Simulation summary

We ran r2SCAN + Landauer transport on interstitial F at the Σ3 (112)[1-10] symmetric tilt grain boundary in CsCl-type RuAl (2.29 solute atoms per nm²) (remark: this method missed its lab check on pure metals' clean boundaries; may not be converged) and found that its specific resistance added to the clean boundary's is 0.304 fΩ m², its specific resistance is 0.959 fΩ m², its mean electron reflection probability is 56.7 % and its Landauer conductance per area is 0.5916 ×10¹⁵ S/m².

When an O atom (bonded to 1 In, 1 Ga and 1 Zn; 2.65 Å from the defect) at an O vacancy (charge 0; the missing O was bonded to 1 In and 2 Ga; nearest metals Ga at 1.5 Å, In at 1.7 Å, Ga at 2.5 Å, Zn at 3.3 Å and In at 3.4 Å) in low-density amorphous InGaZnO4 (5.53 g/cm³) is calculated with LAK on r2SCAN geometries (remark: such values missed their lab check; a learned potential made the glass), the quadrupole coupling C_Q of ¹⁷O is 4.48 MHz.